With DFT-r2SCAN, we obtain for niobium dioxide (space group P2₁/c, no. 14) (NSP calculation) a crystal density of 5.89 g/cm3 and an energy of cohesion of 6.82 eV atom⁻¹. Experiment gives NbO2 (I41/a) a density of 5.9 g/cm³ (X-ray). Experiment gives NbO2 (tetragonal, I41/a) a cohesive energy of 6.9272 eV per atom (0 K).
With r²SCAN+rVV10, we obtain for V₄SiAs₄ (space group P4/mcc, no. 124) a crystal density of 6.16 g/cm3, a ΔE vs. competing phases of 147 meV atom⁻¹, an energy of cohesion of 4.55 eV atom⁻¹ and a density of states at the Fermi level of 0.59 per eV per atom.
Calculations on Ca4NiO5 (space group R-3m) with r²SCAN+U yield a crystal density of 3.92 g/cm3 and a ΔE vs. competing phases of 40 meV atom⁻¹.
Calculations on NiB₈ (space group C2/m, no. 12) with DFT-r2SCAN yield a crystal density of 3.62 g/cm3, a ΔE vs. competing phases of 92 meV atom⁻¹, an energy of cohesion of 5.98 eV atom⁻¹ and a density of states at the Fermi level of 0.14 per eV per atom.
Calculations on FeIn₂Si (space group P2₁/m, no. 11) (NSP calculation) with DFT-r2SCAN yield a crystal density of 7.04 g/cm3, an energy of cohesion of 3.65 eV atom⁻¹ and a density of states at the Fermi level of 0.272 per eV per atom.
Calculations on AgPtSe2 (space group P-1) with r²SCAN+rVV10 yield a crystal density of 9.51 g/cm3, a ΔE vs. competing phases of 134 meV atom⁻¹, an energy of cohesion of 3.87 eV atom⁻¹ and a density of states at the Fermi level of 0.30 per eV per atom.
Calculations on Mn2Ga2Al2Te7Se (space group Pm) with r²SCAN+rVV10 yield a crystal density of 4.97 g/cm3, a ΔE vs. competing phases of 39 meV atom⁻¹ and an energy of cohesion of 3.42 eV atom⁻¹.
Calculations on SrLa₂SnTe₂ (space group P3̄m1, no. 164) with DFT-r2SCAN yield a crystal density of 5.63 g/cm3, a ΔE vs. competing phases of 17 meV atom⁻¹, an energy of cohesion of 4.53 eV atom⁻¹ and a density of states at the Fermi level of 0.04 per eV per atom.
With r²SCAN+rVV10, we obtain for Mn₂VS₄ (space group I4/mmm, no. 139) a crystal density of 4.00 g/cm3, a ΔE vs. competing phases of 111 meV atom⁻¹, an energy of cohesion of 4.44 eV atom⁻¹ and a density of states at the Fermi level of 0.25 per eV per atom.
With DFT-r2SCAN, we obtain for Cu₂ZrO₄ (space group P1̄, no. 2) a crystal density of 6.09 g/cm3, a ΔE vs. competing phases of 38 meV atom⁻¹ and an energy of cohesion of 5.55 eV atom⁻¹.
With r²SCAN+U+rVV10, we obtain for Fe₆O₁₁H₄ (space group C2, no. 5) a crystal density of 4.59 g/cm3 and a ΔE vs. competing phases of 43 meV atom⁻¹.
With DFT-r2SCAN, we obtain for TiCr₂Ir₃ (space group Cmmm, no. 65) a crystal density of 14.36 g/cm3, a ΔE vs. competing phases of 18 meV atom⁻¹, an energy of cohesion of 6.01 eV atom⁻¹ and a density of states at the Fermi level of 0.76 per eV per atom.
Calculations on Ba2Ru2ZnSb4 (space group P-4m2) with DFT-r2SCAN yield a crystal density of 7.10 g/cm3, a ΔE vs. competing phases of 139 meV atom⁻¹, an energy of cohesion of 3.70 eV atom⁻¹ and a density of states at the Fermi level of 0.59 per eV per atom.
With r²SCAN+rVV10, we obtain for PtTi₂Te₄ (space group P3, no. 143) a crystal density of 6.89 g/cm3, an energy of cohesion of 4.45 eV atom⁻¹ and a density of states at the Fermi level of 0.277 per eV per atom.
With DFT-r2SCAN, we obtain for HfTi₂O₆ (space group P4₂/mnm, no. 136) a crystal density of 6.16 g/cm3, a ΔE vs. competing phases of 41 meV atom⁻¹ and an energy of cohesion of 7.09 eV atom⁻¹.
With DFT-r2SCAN, we obtain for TmCrGe (space group Pnma, no. 62) a crystal density of 8.37 g/cm3, a ΔE vs. competing phases of -16 meV atom⁻¹ and a density of states at the Fermi level of 0.18 per eV per atom.
Calculations on BaAcGe₃ (space group Fmmm, no. 69) with DFT-HSE06 yield a crystal density of 6.20 g/cm3 and a ΔE vs. competing phases of -26 meV atom⁻¹.
With DFT-r2SCAN, we obtain for YPON₂ (space group Pnma, no. 62) a crystal density of 5.71 g/cm3, a ΔE vs. competing phases of 746 meV atom⁻¹ and an energy of cohesion of 5.26 eV atom⁻¹.
Calculations on BaYGe₂ (space group Cmcm, no. 63) with DFT-r2SCAN yield a crystal density of 5.50 g/cm3, a ΔE vs. competing phases of 59 meV atom⁻¹, an energy of cohesion of 4.27 eV atom⁻¹ and a density of states at the Fermi level of 0.20 per eV per atom.
Calculations on tristrontium aluminate (space group I4/mmm, no. 139) with DFT-r2SCAN yield a crystal density of 4.83 g/cm3, a ΔE vs. competing phases of 43 meV atom⁻¹ and an energy of cohesion of 5.86 eV atom⁻¹.
Calculations on GaMo3N5 (space group Pna21) with r²SCAN+rVV10 yield a crystal density of 7.29 g/cm3, a ΔE vs. competing phases of 75 meV atom⁻¹, an energy of cohesion of 5.57 eV atom⁻¹ and a density of states at the Fermi level of 0.07 per eV per atom.
Calculations on Hg2Zn3Te5 (space group C2) with r²SCAN+rVV10 yield a crystal density of 6.72 g/cm3, a ΔE vs. competing phases of 4 meV atom⁻¹ and an energy of cohesion of 2.29 eV atom⁻¹.
With r²SCAN+rVV10, we obtain for bismuth arsenide (space group R3̄m, no. 166) a crystal density of 8.20 g/cm3, an energy of cohesion of 2.78 eV atom⁻¹ and a density of states at the Fermi level of 0.081 per eV per atom.
Calculations on Ti₂RuO (space group P4/mmm, no. 123) with DFT-r2SCAN yield a crystal density of 6.59 g/cm3, a ΔE vs. competing phases of 427 meV atom⁻¹, an energy of cohesion of 6.02 eV atom⁻¹ and a density of states at the Fermi level of 0.89 per eV per atom.
Calculations on TiV (space group Pm-3m) with DFT-r2SCAN yield a crystal density of 5.05 g/cm3, a ΔE vs. competing phases of -86 meV atom⁻¹, an energy of cohesion of 4.78 eV atom⁻¹ and a density of states at the Fermi level of 0.62 per eV per atom.
With r²SCAN+rVV10, we obtain for HgZn₄Se₅ (space group I4̄, no. 82) a crystal density of 6.04 g/cm3, a ΔE vs. competing phases of 9 meV atom⁻¹ and an energy of cohesion of 2.80 eV atom⁻¹.
Calculations on Li2Ni2(SO4)3 (space group C2/c) with r²SCAN+U yield a crystal density of 3.07 g/cm3 and a ΔE vs. competing phases of 46 meV atom⁻¹.
Calculations on MnAlSi₂ (space group Cmmm, no. 65) with DFT-r2SCAN yield a crystal density of 3.89 g/cm3, a ΔE vs. competing phases of 139 meV atom⁻¹, an energy of cohesion of 4.14 eV atom⁻¹ and a density of states at the Fermi level of 0.27 per eV per atom.
Calculations on Y₂Cr₂S₅ (space group Pna2₁, no. 33) with r²SCAN+rVV10 yield a crystal density of 4.10 g/cm3, a ΔE vs. competing phases of 25 meV atom⁻¹ and an energy of cohesion of 5.23 eV atom⁻¹.
With r²SCAN+rVV10, we obtain for Ni3SnTe4 (space group R-3m) a crystal density of 7.85 g/cm3, a ΔE vs. competing phases of 121 meV atom⁻¹, an energy of cohesion of 3.68 eV atom⁻¹ and a density of states at the Fermi level of 0.55 per eV per atom.
With DFT-r2SCAN, we obtain for V₂Mo (space group I4/mmm, no. 139) a crystal density of 7.85 g/cm3, an energy of cohesion of 5.08 eV atom⁻¹ and a density of states at the Fermi level of 1.211 per eV per atom.
Calculations on hexagonal diamond tin (space group P6₃/mmc, no. 194) with DFT-r2SCAN yield a crystal density of 5.57 g/cm3, an energy of cohesion of 3.24 eV atom⁻¹ and a density of states at the Fermi level of 0.02 per eV per atom. Experimentally, Sn (phase not stated) has a cohesive energy of 301 kJ/mol (atomization enthalpy at 0 K). Experimentally, Sn (β (white, body-centred tetragonal), I41/amd) has a density of 7.29 g/cm³.